First-principles data

With hybrid DFT (HSE06), we obtain for N on O's site near the interface of amorphous HfO2 on amorphous InGa3Zn2O8 (1.1 Å into the amorphous HfO2 from interface 1, at a site bonded to 3 Hf) (remark: one site in one model; a metastable level; this method missed its lab check) a (0/-1) charge transition level above the a-InGa₃Zn₂O₈ VBM of 2.12 eV, a CTL (0/-1) depth below the a-InGa₃Zn₂O₈ CBM of 0.75 eV, a (0/-1) charge transition level above the a-HfO₂ VBM of 1.56 eV and a CTL (0/-1) depth below the a-HfO₂ CBM of 3.99 eV.
With r2SCAN with a full core hole, we obtain for an O atom (neighbours Zn at 1.90 Å (which has 4 O), Zn at 1.94 Å (4 O), Zn at 1.95 Å (4 O), In at 2.64 Å (6 O)) in amorphous InGaZnO_x (In/Ga/Zn molar ratio 5/1/3) (quenched structure 6, no defects, broadening of 1 eV, energy axis shifted so the ZnO peak matches experiment) (remark: not checked against measurements; a learned potential made the glass) an O K-edge σ_abs at peak 1 of 3 of 1.13 Mb, an oxygen K-edge photoabsorption cross section at peak 2 of 3 of 0.87 Mb and an O K-edge XANES peak cross-section (peak 3 of 3) of 0.45 Mb.
With hybrid DFT (HSE06), we obtain for Co on Hf's site in HfZrO4 (Pc) (polar orthorhombic phase, Hf and Zr in alternate (001) planes, charge -1, spin 2, about C1 symmetry, nucleus: Co with 6 O at 1.86 to 2.22 Å, part of the defect and with the most spin) (remark: not checked against measurements) a ⁵⁹Co NQCC of 184 MHz and an asymmetry of the EFG tensor of 0.17.
Calculations on a C atom (in C5H7O2; bonded to 3 H and C; one of 2 alike) of reacted acetylacetone (enol) (split into C5H7O2 (on Mg) and H (on O)) on clean (100) surface of MgO (adsorbate coverage of 0.71 per nm²) with HSE06 ΔSCF on r2SCAN+rVV10 geometries (remark: not checked against measurements; other products may be lower) yield a carbon 1s core-level shift relative to C bonded to 3 H and C in acetylacetone vapour, averaged over 2 such atoms of -1.53 eV.
With r2SCAN+rVV10, we obtain for a C atom (in C2H2F3O2; bonded to 3 F and C) of reacted CF3COOH (turned into C2H2F3O2 (with H from the slab, on Si)) on Si(111) with a full monolayer of H, one bound to each top Si atom (adsorbate coverage of 0.87 per nm²) (remark: other products may be lower) a d_C-F of 1.34 Å, a d(C–C) of 1.53 Å and a height relative to the topmost heavy atom of the surface before adsorption of 3.8 Å.
Calculations on the reaction SiBr₃N(CH₃)₂* → SiBr₂N(CH₃)₂* + Br* on Si-terminated ZrSi₂(021) (axes c < a < b) with r2SCAN+rVV10//rev-vdW-DF2 (remark: not checked against measurements) yield a reaction energy E_rxn, non-interacting separate adsorbates of -1.71 eV.
Calculations on atomic O on the Mo/Si-terminated tetragonal MoSi2(110) surface (the most weakly bound atom of an adsorbed layer of 9.3 O atoms/nm² (5 per cell), with the others left on the surface, most stable site) with rev-vdW-DF2 yield a vertical offset of O above the highest atoms of the clean substrate of 0.94 Å, a r(O–nearest Si) of 1.72 Å, a r(O–nearest Mo) of 2.08 Å, a distance from O to its nearest O neighbor in the adlayer of 2.54 Å and a Bader effective charge of O of -1.50 e.
With HSE06-D3(BJ)//r2SCAN+rVV10, we obtain for the reaction O-AlMeCl* + N2H4 → O-AlCl(NHNH2)* + CH4 (co-reactant's ligand exchange; following O-H* + AlMe2Cl → O-AlMeCl* + CH4; the grafted Al is bonded to one O and one OH of the surface) on α-cristobalite SiO2(101) with 4.9 single silanols per nm² (1.63 nm² cell) (remark: not checked against measurements) a ΔE_rxn (separated reactants → separated products) of -0.75 eV, a reaction energy from separated reactants to separated products at the most favorable site found of -1.17 eV, a net energy change for adsorption plus surface reaction, starting from separated reactants and excluding product desorption of -0.94 eV and a gaseous product desorption energy of 0.19 eV.
Calculations on an O atom (of a hydroxyl; neighbours In at 2.14 Å (which has 5 O), In at 2.30 Å (5 O), Ga at 2.34 Å (6 O); H at 0.998 Å; 1.0 Å from the defect) at interstitial H (charge -1; as a hydroxyl; nearest metals In at 2.5 Å, In at 2.5 Å, In at 2.5 Å, Ga at 2.9 Å and Ga at 3.1 Å) in a-In-Ga-O (cation ratio In:Ga = 1:2) with LAK ΔSCF on r2SCAN geometries (remark: a learned potential made the glass; metals trap two of the electrons, and in HSE06 such forms are almost never as stable as charge +1; includes a lasting rearrangement of the glass; without the cell's charged background, about 0.2 eV higher per unit of positive charge) yield a ΔBE(O 1s) relative to the O mean in the defect-free film of 0.86 eV.
Calculations on the reaction O-H* + AlMe3 → O-AlMe2* + CH4 (first ligand exchange) on 2×1-reconstructed Ge(100) with OH and H sharing each dimer and no alternation of the OH side along the row (lateral cell area of 1.28 nm²) with RPBE//r2SCAN+rVV10 (remark: r2SCAN+rVV10 missed its lab check on barriers) yield a ΔE‡ (from the adsorbed state) of 0.53 eV, an apparent barrier referenced to separated reactants of 0.24 eV and an energy barrier of the reverse surface reaction, from adsorbed products of 1.69 eV.
With transition-state theory with Eckart tunneling on ωB97M-V//ωB97X-D3(BJ), we obtain for the gas-phase proton-transfer reaction Ga(C₂H₅)I₂ + HI → GaI₃ + C₂H₆ (remark: this method missed its lab check on rates) a log₁₀ reaction probability per collision (100 °C, high-pressure limit) of -11.8, a log₁₀ reaction probability per collision (200 °C, high-pressure limit) of -10.3, a log₁₀ reaction probability per collision (300 °C, high-pressure limit) of -9.3 and a log₁₀ reaction probability per collision (400 °C, high-pressure limit) of -8.6.
Calculations on Ar solute at the Σ5(310)[001] STGB in fcc Cu (solute coverage of one atom per 0.81 nm²) with RPBE (remark: only its sign in r2SCAN was checked against measurements) yield a solute-induced change in the work of separation per solute atom in the Rice-Wang model, lowest-energy site on either fracture surface (negative = embrittling) of -4.19 eV.
With r2SCAN on HSE06 geometries, we obtain for Nb on Hf's site next to Sr on Hf's site in monoclinic HfO2 (P21/c) (charge -2, spin 1/2, about C1 symmetry, nucleus: Nb with 7 O at 1.93 to 2.32 Å, part of the defect and with the most spin) (remark: transition-metal guests' couplings missed their lab check; the orbital term is left out, and may be large; in a test radical the isotropic part was over 25% off the all-electron value) an anisotropic hyperfine constant b of ⁹³Nb (A∥ = a + 2b) of -89.7 MHz.
With DD-r2SCAN, we obtain for the F_O–F_O pair in cubic O₃Sc₂ (Ia3̄) (lowest-energy configuration for each charge state) (remark: not checked against measurements) a charge-state -1 relaxation volume, Fermi level pinned to the valence band edge of 7.3 Å3 and a relaxation volume ΔV_rel of the -1 charge state, Fermi energy at the conduction band edge of 6.0 Å3.
Calculations on (001)-oriented polar orthorhombic ZrO₂ (space group Pca2_1) between short-circuited titanium-terminated TiN(111) electrodes (8 cation planes thick, rock-salt TiN strained to fit the film, abrupt single-domain model, polarization counted from cubic fluorite, with 1/2 H added for each outermost cation at its top interface, polarized away from the top interface) with PBEsol on r2SCAN+rVV10 geometries (remark: the same calculation in HSE06 missed its lab check; a band edge is near the Fermi level in r2SCAN+rVV10, so carriers may spill into the film; electrons in the film probably pin an interface's barrier) yield an electron SBH at the interface on the tail side of the polarization vector of 0.61 eV, an electron barrier Φ_e at the interface with positive bound polarization charge of 0.26 eV, a hole Schottky barrier height with polarization pointing away from the interface of 3.26 eV and a hole injection barrier at the electrode to which the polarization points of 3.60 eV.
With HISS, we obtain for a near-interface Si vacancy, HfO₂/SiO₂ on (001) Si (in Si, 4.4 Å from interface 1 (upper Si(001) face in contact with SiO₂), site coordinated by 4 Si) (remark: one site in one model; a nearby site is lower; a lower state of another sort isn't counted; a broken-symmetry spin state; the same calculation in HSE06 missed its lab check) a thermodynamic transition level ε(0/-1) relative to the Si valence band maximum of 0.95 eV.
Calculations on SiCl₂CH₃(ads) → SiClCH₃(ads) + Cl(ads) on Si-terminated Mo₅Si₃(110) with optB88-vdW//rev-vdW-DF2 (remark: the same calculation in rev-vdW-DF2 missed its lab check) yield an activation energy from the adsorbed reactant of 0.27 eV.
With HSE06 on r2SCAN geometries, we obtain for a Zn atom (bonded to 4 O; 3.72 Å from the defect) at interstitial H (charge -1; as H on metal; nearest metals Ga at 1.6 Å, Ga at 2.0 Å, Ga at 2.9 Å, In at 3.0 Å and Zn at 3.3 Å) in amorphous In-Ga-Zn oxide (In:Ga:Zn = 1:3:6) (remark: such values missed their lab check; a learned potential made the glass; usually not the lowest form at this charge) a zinc-67 quadrupolar coupling C_Q of -16.5 MHz.
Calculations on an O atom (neighbours Ga at 1.90 Å (which has 4 O), Zn at 1.96 Å (4 O), Ga at 1.97 Å (4 O), Zn at 2.12 Å (5 O); 3.67 Å from the defect) at interstitial H (charge -1; as H on metal; nearest metals Zn at 1.6 Å, Ga at 1.7 Å, Zn at 3.0 Å, Ga at 3.2 Å and In at 3.3 Å) in amorphous InGaZnO₄ cooled from the melt at 3 K/ps with HSE06 on r2SCAN geometries (remark: such values missed their lab check; a learned potential made the glass; usually not the lowest form at this charge) yield a ¹⁷O NMR quadrupolar coupling parameter C_Q of 2.40 MHz and an asymmetry η_Q of the quadrupole coupling tensor of 0.16.
Calculations on Ge dangling bond back-bonded to two Ge and one O near the Al₂O₃/Ge(001) interface (0.9 Å into the Ge from interface 1, the upper (001) face of Ge against Al2O3, total charge 0, reaction: Ge• + HCl → Ge-Cl + H) with HISS (remark: one path at one site in one model; the released atom ends up bonded, not free; not checked against measurements) yield a forward activation energy of 0.30 eV, a barrier height for the reverse reaction of 1.35 eV and a reaction energy of -1.04 eV.
With r2SCAN ΔSCF on r2SCAN+rVV10 geometries, we obtain for a C atom (in C2H5; bonded to 3 H and C) of reacted ZnEt2 (split into C2H5ClZn (with Cl from the slab, on Cl) and C2H5 (on Ge)) on Si0.5Ge0.5(100)-(2×1), with one Cl on each dimer atom (coverage 0.82 per nm²) (remark: its lab check passed, but had no case like this; one random arrangement of the alloy; other products may be lower) a C 1s core ionization energy (relative to the vacuum level of the surface with no adsorbate, calibrated using one experimental peak) of 289.79 eV.
With DFT (r2SCAN), we obtain for an O atom (bonded to 1 In and 2 Ga at 1.84 to 2.04 Å) in a-In-Ga-O (cation ratio In:Ga = 2:1) (defect-free, melt-quenched sample 6) (remark: such values missed their lab check; a learned potential made the glass) a ¹⁷O NMR quadrupolar coupling parameter C_Q of 5.40 MHz and an asymmetry η_Q of the quadrupole coupling tensor of 0.16.
Calculations on a vanadium substitutional on hafnium in HfO₄Si (I4₁/amd) (charge 0, spin 1/2, about D2d symmetry, nucleus: Si with 4 O at 1.63 Å, 2.94 Å from the atom with the most spin, mean of 2 alike) with hybrid DFT (HSE06) yield a net spin within the atom's Voronoi cell of 0.000 electrons.
With RPBE//r2SCAN+rVV10, we obtain for the etch step *Zr + *NH2 + HF(g) → *Zr-F + NH3(g) (HF turning NH2 into NH3; once the site has reacted with 2 HF) on clean (100) surface of ZrN (A = 1.36 nm² per surface cell) (remark: not checked against measurements; its electronic state is in doubt) a transition-state energy relative to the adsorbed products of 1.72 eV.
With hybrid DFT (HSE06), we obtain for Fe on Ga's site next to Mg on Ga's site in wurtzite GaN (P63mc) (charge -1, spin 5/2, about Cs symmetry, nucleus: Ga with 4 N at 1.94 to 1.95 Å, 3.19 Å from the atom with the most spin, mean of 2 alike) (remark: the isotropic part lacks core polarization) a ⁶⁹Ga principal hyperfine coupling constant (smallest in magnitude) of 5.16 MHz, a ⁶⁹Ga principal hyperfine coupling constant (second largest in magnitude) of 5.94 MHz and a ⁶⁹Ga principal hyperfine coupling constant (largest in magnitude) of 8.25 MHz.
With PBEsol ΔSCF on HSE06 geometries, we obtain for a Ga atom (bonded to 3 N at 1.96 to 2.01 Å; 1.9 Å from the defect's centre; 1.6 Å into the Al0.25Ga0.75N from the interface at the Ga face (0001) of GaN) at an N vacancy (charge 0; spin moment 1 μB; 1.0 Å into the Al0.25Ga0.75N from the interface at the Ga face (0001) of GaN) in a stack of coherently strained Al₀.₂₅Ga₀.₇₅N on GaN(0001) (remark: atoms' shifts narrowly missed their lab check; one small model of the interface; the alloy is an ordered stand-in; the mean of any spin-split line; includes this model's interface dipole) a Ga 2p core-level shift relative to the mean binding energy inside defect-free GaN of -0.11 eV.
Calculations on an O atom (bonded to 2 In and 2 Zn at 1.97 to 2.24 Å) in amorphous InGaZnO_x (In/Ga/Zn molar ratio 5/1/6) (defect-free, melt-quenched sample 6) with HSE06 on r2SCAN geometries (remark: such values missed their lab check; a learned potential made the glass) yield a ¹⁷O NMR quadrupolar coupling parameter C_Q of 1.96 MHz.
Calculations on a t-HfO₂ (101) slab in vacuum (P42/nmc, 6 cation layers) (Miller indices referred to the 3.6 × 3.6 × 5.2 Å cell, 2 H₂O per face, 2 Al_Hf + 1 V_O per 45 Å² surface cell, dopants in the middle layers) with r2SCAN+rVV10 (remark: not checked against measurements) yield a reaction energy for Al doping from corundum with monoclinic HfO₂ as the by-product of 0.633 eV per Al.
Calculations on substitutional Si on the N site near the interface of Si₃N₄ on the polar faces of GaN (3.9 Å into the GaN from its (0001) gallium-face interface with Si₃N₄ (interface 1)) with TASK (remark: one site in one model; a metastable level in HSE06; the same calculation in HSE06 missed its lab check) yield a (0/-1) charge transition level above the VBM of GaN of 1.48 eV.
With PBEsol ΔSCF on r2SCAN+rVV10 geometries, we obtain for a surface Y atom (bonded to 5 O, and to O of the adsorbate; 1.2 Å below the adsorbate-free surface's top heavy atom; one of 2 alike) beside intact adsorbed HCOOH on clean bixbyite Y₂O₃(111) surface (adsorbate coverage of 0.52 per nm²) (remark: its lab check passed, but had no case like this; at best metastable, as a reacted form is lower; less sure for a transition metal in a compound) an Y 3d5/2 chemical shift referenced to the substrate's own Y 3d5/2 line of 0.18 eV.
With RPBE//r2SCAN+rVV10, we obtain for the reaction Ga (adatom) + Si (top layer) → Ga (top layer) + Si (adatom) (an adatom's exchange into the top layer) on clean Si(001)-(2×1) surface, ε_xx = ε_yy = −1.5% (lateral cell area of 2.29 nm²) (remark: not checked against measurements) a Δ_rE of 0.72 eV.
With DFT (r2SCAN), we obtain for Li/Hf co-substituted wurtzite AlN with cation-site fractions of 4.17% Li and 8.33% Hf (zero pressure, single Al₄₂Hf₄Li₂N₄₈ SQS realization, uniform (no nucleation or domain walls) switching through the layered hexagonal structure) (remark: the same calculation in r2SCAN+rVV10 missed its lab check; real films switch at far lower fields) a forward intrinsic coercive field (maximum-slope estimate from the switching path) of 23.4 MV/cm and an intrinsic coercive field from max. dE/dP along the path, backward switching of 23.2 MV/cm.